Crystal, Symmetry, Case, Theory, Electron affinity (EA) [eV]
Bi2Te2Se, "P2_1/m, #11", "(100) slab, thickness t = 12.3 Å", GGA-PBEsol, 4.62